Formula, Case, Theory, Remark, Result
F at the coincidence interface between Ru(0001) and bilayer graphene, "solute coverage of one atom per 0.82 nm², surface unit cells matched 13:16, relative rotation 13.9°, -1% and -1% strain on graphene", r²SCAN+rVV10, "the same calculation in r2SCAN missed its lab check; an idealized interface, with no sites tried inside the graphene", "Rice-Wang strengthening energy per solute atom (negative if embrittling) with the solute on the graphene fracture surface 0.81 eV; ΔW_sep per area, solute on the graphene fracture surface 0.16 J/m^2"
Ni solute atom at a CSL interface of Mo(110) and Ti(0001), "solute coverage 1 atom per 1.05 nm², 15:14 coincidence cell, 0.4° rotation, Ti strained 1.4% and -0.6%", DFT-PBEsol, "the same calculation in r2SCAN missed its lab check; an idealized interface, with no sites tried inside the Ti; the partner has distorted; may depend strongly on the coverage", "Rice-Wang ΔW_sep per solute, solute retained on the cleaved Mo surface (< 0 embrittling) 1.33 eV"
interstitial H at the metastable form of the coincidence interface of IrAl(110) with O-terminated α-quartz SiO2(0001), "1.27 nm² of interface per solute atom, surface cell ratio 10:6, relative rotation 0°, residual SiO2 strain 1.4% / -0.6%", DFT-PBEsol, "the same calculation in r2SCAN missed its lab check; an idealized interface, with no sites tried inside the SiO2; the partner has distorted; the clean interface may be only metastable; the fracture surfaces are metastable; the conductor would break within itself first; the bare oxygen-rich face may have a lower form", "Rice-Wang strengthening energy per solute atom (positive = strengthening, negative = embrittling), solute remaining on the IrAl surface -0.09 eV"
fcc Cu Σ17(410)[001] STGB with a solute W atom, solute coverage of one atom per 0.79 nm², DFT-r2SCAN, only its sign was checked against measurements, "solute-induced change in the work of separation per solute atom in the Rice-Wang model, solute staying where cleavage leaves it (negative = embrittling) 1.52 eV; change in ideal work of separation per area, solute remaining where cleavage leaves it 0.31 J/m^2"
Co at the Σ3 (111)[1-10] symmetric tilt grain boundary in fcc Ir, one solute atom per 0.77 nm², RPBE, only its sign in r2SCAN was checked against measurements, "Rice-Wang change in work of separation per solute atom, solute at its most stable site on either fracture surface (negative if embrittling) -0.08 eV"
Ni at the Σ17 (530)[001] symmetric tilt grain boundary in bcc Mo, one solute atom per 0.87 nm², DFT-PBEsol, only its sign in r2SCAN was checked against measurements, "Rice-Wang change in work of separation per solute atom, solute at its most stable site on either fracture surface (negative if embrittling) -0.32 eV"
Hf at the coincidence interface of Mo(110) with Ti-terminated TiN(111), "one solute atom per 0.98 nm², matched at 14:13 surface cells, rotated by 0.8°, TiN strained by 0.2% and -2.7%", RPBE, "the same calculation in r2SCAN missed its lab check; an idealized interface, with no sites tried inside the TiN", "Rice-Wang strengthening energy per solute atom (positive = strengthening, negative = embrittling), solute remaining on the TiN surface 1.31 eV"
"interfacial Ni in the Ir(111)/SiO2(0001) coincidence interface (crystalline SiO2, α-quartz structure, O-terminated)", "0.83 nm² of interface per solute atom, surface cell ratio 13:4, relative rotation 13.9°, residual SiO2 strain -0.4% / -0.4%", RPBE, "the same calculation in r2SCAN missed its lab check; an idealized interface, with no sites tried inside the SiO2; the partner has distorted; may depend strongly on the coverage; the fracture surfaces are metastable; the bare oxygen-rich face may have a lower form", "Rice-Wang ΔW_sep per solute, solute retained on the cleaved Ir surface (< 0 embrittling) 0.55 eV"
substitutional Mn on the Sc site at the Al3Sc(111)/Ru(0001) coincidence interface, "solute coverage 1 atom per 0.87 nm², 3:13 coincidence cell, 16.1° rotation, Ru strained 2.7% and 2.7%", DFT-r2SCAN, "this method missed its lab check; an idealized interface, with no sites tried inside the Ru; the conductor would break within itself first", "Rice-Wang strengthening energy per solute atom (positive = strengthening, negative = embrittling), solute remaining on the Al3Sc surface 0.20 eV; change in work of separation per unit area, solute on the Al3Sc fracture surface 0.04 J/m^2"
Co_Al at the Al-terminated θ-CuAl2(001)/O-terminated α-quartz SiO2(0001) coincidence interface, "1.08 nm² of interface per solute atom, surface cell ratio 3:5, relative rotation 15°, residual SiO2 strain 3.5% / -0.4%", DFT-r2SCAN, "this method missed its lab check; an idealized interface, with no sites tried inside the SiO2; the partner has distorted; the fracture surfaces are metastable; may depend strongly on the coverage; the conductor would break within itself first; the bare oxygen-rich face may have a lower form", "Rice-Wang strengthening energy per solute atom (positive = strengthening, negative = embrittling), solute remaining on the CuAl2 surface 0.69 eV; change in work of separation per unit area, solute on the CuAl2 fracture surface 0.10 J/m^2"
B at the Σ19 (116)[1-10] STGB in bcc W, solute coverage of one atom per 0.62 nm², RPBE, only its sign in r2SCAN was checked against measurements, "solute-induced change in the work of separation per solute atom in the Rice-Wang model, solute staying where cleavage leaves it (negative = embrittling) 0.29 eV"
Zr_Hf at the (-111) twin boundary in monoclinic HfO2, "defect charge 0, 1 atom per 1.32 nm² of GB plane", DFT-r2SCAN, not checked against measurements, "solute-induced change in the work of separation per solute atom in the Rice-Wang model, solute staying where cleavage leaves it (negative = embrittling) 0.05 eV; change in ideal work of separation per area, solute remaining where cleavage leaves it 0.01 J/m^2; ΔE_seg,surf vs substitutional site in bulk HfO2, as-cleaved solute position, negative if bound -0.06 eV"